First-principles data

## Y5Zn (space group No. 123)
r2SCAN results
density of states within about 0.2 eV of the Fermi level: 1.327 states/eV per atom
Drude plasma energy (mean over directions): 2.793 eV
Drude plasma energy (in the basal plane): 3.054 eV
Drude plasma energy (along c): 2.178 eV
resistivity times mean free path, ρλ (mean over directions): 18.03 10⁻¹⁶ Ω m²
resistivity times mean free path, ρλ (in the basal plane): 16.07 10⁻¹⁶ Ω m²